Simulation summary

We ran r2SCAN+rVV10 on a Pmn21 Cu3PSe4(010)/Fm-3m CeO2(111) stack and found that its work of interfacial separation is 0.739 J/m2, its minimum interfacial distance is 1.95 Å and its interface dipole potential step ΔV is 0.357 eV.
When the interface of AlN with Al0.6875Ga0.3125N, (10−10) orientation, at the in-plane lattice constant of AlN is calculated with HSE06 with spin–orbit coupling (remark: this method failed a lab check: barrier for holes), the valence band discontinuity ΔE_v (positive if higher in AlN) is -0.285 eV.